DFT results

According to DFT (PBEsol), IrTiO4(010) surface in P21/c (thickness t = 7.3 Å) has a density of states N(E) averaged over approximately EF ± 0.2 eV of 0.438 states/eV per atom.